1. reaction Mo((CH3)3CN)2(N(CH3)2)2* → Mo((CH3)3CN)2(N(CH3)2)* + N(CH3)2* on Si-terminated tetragonal MoSi2(112) precovered with 3.6 I per nm², slab cell with a surface area of 1.65 nm²: rev-vdW-DF2 (remark: this method missed its lab check on clean surfaces' barriers; any barrier to entering the layer is left out; no saddle was found on the path) E_max(proposed path) − E(gas-phase reactant) -1.68 eV
2. clean Ge(100)-p(2×2) with buckled dimers, Ru atom (bonded to 7 C, and to 3 Ge of the surface) of intact adsorbed Ru(EtCp)2, surface concentration Γ = 0.78 nm⁻²: r2SCAN ΔSCF on r2SCAN+rVV10 geometries (remark: not checked against measurements; partly dissociated, with a bond stretched by over 18%; less sure for a transition metal in a compound) core-level Ru 3d5/2 binding-energy shift (relative to Ru bonded to 10 C in gaseous Ru(EtCp)2) -0.23 eV, initial-state part of the Ru 3d5/2 shift (relative to Ru bonded to 10 C in gaseous Ru(EtCp)2) 2.22 eV, final-state (screening) part of the Ru 3d5/2 shift (relative to Ru bonded to 10 C in gaseous Ru(EtCp)2) -2.45 eV